DFT results

| compound | space group | theory | mean electron mass [electron masses] |
|---|---|---|---|
| Ba2TiSnO6 | Fm-3m, no. 225 | GGA-PBE | 0.47 |